First-principles data

[HSE06] Mg/Sn co-substituted wurtzite AlN with cation-site fractions of 25% Mg and 25% Sn, stress-free, one quasi-random Al24Mg12Sn12N48 cell, single domain (remark: the same calculation in r2SCAN+rVV10 missed its lab check): d33 = 7.8 pm/V, d31 = -3.3 pm/V, d15 = -4.4 pm/V, effective d33,f of a film clamped by its substrate, along c = 5.59 pm/V
[r2SCAN-D4//ωB97X-D3(BJ)] gas-phase dissociative electron attachment e⁻ + SiMeF → SiMe + F⁻ (remark: not checked against measurements): thermodynamic threshold energy at 0 K = 2.92 eV